First-principles data

Task: estimate the r2SCAN result for Mg2CrIr5B2 (#127).
Answer: logarithmic volume derivative of the magnetic moment 1.49 and modulus of hydrostatic compression 232 GPa

Task: estimate the r²SCAN+rVV10 result for Au3Sn2Bi2 (#12).
Answer: real part of the dielectric function at 633 nm -13 and absorptive part ε_2 of the complex permittivity for 633 nm light 26

Task: estimate the r2SCAN result for CeAu3Al7 (#167).
Answer: interband ε_2 at 3 eV 20 and interband ε_2 at 5 eV 7.1

Task: estimate the r2SCAN result for NaGeSbO5 (#33).
Answer: energy separation between the two highest valence bands 0.00 eV